DFT (r2SCAN) gives γ-Nb4N3 (I4/mmm, no. 139) a superconducting temperature at other mu star (0.10) of 13 K and a superconducting temperature at other mu star (0.16) of 8.3 K. DFT (r2SCAN) predicts that Ta2C (ditantalum carbide) (Pnnm, no. 58) has a superconducting temperature at other mu star (0.10) of 0.00 K and a superconducting temperature at other mu star (0.16) of 0.00 K. DFT (r2SCAN) predicts that A15 Mo3Sn (Pm-3n) has a superconducting temperature at other mu star (0.10) of 2.3 K and a superconducting temperature at other mu star (0.16) of 0.60 K. DFT (r2SCAN) gives BaPdSi (P213, no. 198) a superconducting temperature at other mu star (0.10) of 0.00 K and a superconducting temperature at other mu star (0.16) of 0.00 K. DFT (r2SCAN) predicts that ZrPtGa (P-62c, no. 190) has a superconducting temperature at other mu star (0.10) of 1.8 K and a superconducting temperature at other mu star (0.16) of 0.56 K. DFT (r2SCAN) gives CrB-type strontium monosilicide (Cmcm, no. 63) a superconducting temperature at other mu star (0.10) of 0.00 K and a superconducting temperature at other mu star (0.16) of 0.00 K. DFT (r2SCAN) gives C36 NbZn2 (P63/mmc, no. 194) a superconducting temperature at other mu star (0.10) of 0.00 K and a superconducting temperature at other mu star (0.16) of 0.00 K. DFT (r2SCAN) predicts that Zr4AlC2S (P-6m2, no. 187) has a superconducting temperature at other mu star (0.10) of 0.00 K and a superconducting temperature at other mu star (0.16) of 0.00 K. DFT (r2SCAN) gives Zr10Ga6N (P-31m) a superconducting temperature at other mu star (0.10) of 8.3 K and a superconducting temperature at other mu star (0.16) of 5.2 K. DFT (r2SCAN) gives Sc2SiS (Cmcm, no. 63) a superconducting temperature at other mu star (0.10) of 0.15 K and a superconducting temperature at other mu star (0.16) of 0.00 K. DFT (r2SCAN) predicts that ε-dititanium nitride (P42/mnm, no. 136) has a superconducting temperature at other mu star (0.10) of 0.72 K and a superconducting temperature at other mu star (0.16) of 0.00 K. PBEsol with spin–orbit coupling gives fcc Ir (Fm-3m) a superconducting temperature at other mu star (0.10) of 0.87 K and a superconducting temperature at other mu star (0.16) of 0.12 K. DFT (PBEsol) predicts that SrRh2As2 (P21/c) has a superconducting temperature at other mu star (0.10) of 0.00 K and a superconducting temperature at other mu star (0.16) of 0.00 K. DFT (r2SCAN) predicts that NbNi6Al (P4/mmm, no. 123) has a superconducting temperature at other mu star (0.10) of 0.00 K and a superconducting temperature at other mu star (0.16) of 0.00 K. DFT (r2SCAN) gives Y3SiTe2 (Immm, no. 71) a superconducting temperature at other mu star (0.10) of 0.00 K and a superconducting temperature at other mu star (0.16) of 0.00 K. DFT (r2SCAN) predicts that Sc2AsS (R-3m, no. 166) has a superconducting temperature at other mu star (0.10) of 0.22 K and a superconducting temperature at other mu star (0.16) of 0.00 K. DFT (r2SCAN) predicts that CaAg2Ge2 (I4/mmm) has a superconducting temperature at other mu star (0.10) of 0.00 K and a superconducting temperature at other mu star (0.16) of 0.00 K. DFT (r2SCAN) gives Ru (P63/mmc) a superconducting temperature at other mu star (0.10) of 12 K and a superconducting temperature at other mu star (0.16) of 7.9 K. DFT (r2SCAN) gives niobium tin carbide MAX phase a superconducting temperature at other mu star (0.10) of 2.1 K and a superconducting temperature at other mu star (0.16) of 0.53 K. DFT (r2SCAN) predicts that A15 Mo3Os has a superconducting temperature at other mu star (0.10) of 19 K and a superconducting temperature at other mu star (0.16) of 15 K. DFT (r2SCAN) predicts that half-Heusler ZrRuSb has a superconducting temperature at other mu star (0.10) of 9.2 K and a superconducting temperature at other mu star (0.16) of 5.7 K. DFT (r2SCAN) predicts that Mo3NiB3 (Cmcm, no. 63) has a superconducting temperature at other mu star (0.10) of 0.59 K and a superconducting temperature at other mu star (0.16) of 0.00 K. DFT (r2SCAN) predicts that La2Mg4RuAg (Amm2) has a superconducting temperature at other mu star (0.10) of 1.1 K and a superconducting temperature at other mu star (0.16) of 0.30 K. PBEsol with spin–orbit coupling gives ThAu2 (P6/mmm, no. 191) a superconducting temperature at other mu star (0.10) of 0.22 K and a superconducting temperature at other mu star (0.16) of 0.00 K. DFT (r2SCAN) gives 1T-Nb2CS2 a superconducting temperature at other mu star (0.10) of 11 K and a superconducting temperature at other mu star (0.16) of 6.7 K. DFT (r2SCAN) gives LaRu2PN (Cmcm, no. 63) a superconducting temperature at other mu star (0.10) of 10 K and a superconducting temperature at other mu star (0.16) of 6.3 K. PBEsol with spin–orbit coupling gives Hf2V3Ir (R-3m) a superconducting temperature at other mu star (0.10) of 0.00 K and a superconducting temperature at other mu star (0.16) of 0.00 K. DFT (r2SCAN) gives ZrTi2Ga4 (I4/mmm) a superconducting temperature at other mu star (0.10) of 1.1 K and a superconducting temperature at other mu star (0.16) of 0.24 K. DFT (r2SCAN) predicts that Sc4GeTe3 (Cmmm) has a superconducting temperature at other mu star (0.10) of 0.00 K and a superconducting temperature at other mu star (0.16) of 0.00 K. DFT (r2SCAN) predicts that Pd3Se4 (Fd-3m, no. 227) has a superconducting temperature at other mu star (0.10) of 0.46 K and a superconducting temperature at other mu star (0.16) of 0.00 K. DFT (r2SCAN) predicts that Zr3AlC (Cmcm, no. 63) has a superconducting temperature at other mu star (0.10) of 1.1 K and a superconducting temperature at other mu star (0.16) of 0.18 K. DFT (r2SCAN) gives Nb5Al2C3 (R-3m, no. 166) a superconducting temperature at other mu star (0.10) of 0.56 K and a superconducting temperature at other mu star (0.16) of 0.00 K.